zincblende BN, H-for-N substitution (HN), uncharged defect, hydrogen relaxed away from the ideal site
functional: HSE06
remark: from a small supercell, whose images affect the defect strongly
distance from H to B (the nearest B among the neighbors of H and of its starting site): 1.11 Å
distance from H to B (the 2nd to 4th nearest B among the neighbors of H and of its starting site): 1.95 Å